PBEsol predicts that Ti2Ta2NbCo5 in P4/mmm, no. 123 (-1.5% biaxial strain in the (110) plane) has a lattice constant a of 2.828 Å, a c of 16.42 Å, a ρ of 10.70 g/cm³, a mean NN distance of 2.520 Å, a distance from cobalt to the closest atom in its first coordination shell of 2.423 Å and a strain component in the direction normal to (110) of 2.206 %.
MS2 gives ordered Ga0.5Al0.5N in P3m1, no. 156 (+2% uniaxial strain along [0001], other dimensions held) a harmonic mean of the directional hole effective masses of 0.559 m₀, a strain-induced change in total energy of 5.147 meV per atom and a σ (uniaxial, tension positive) of 7.572 GPa.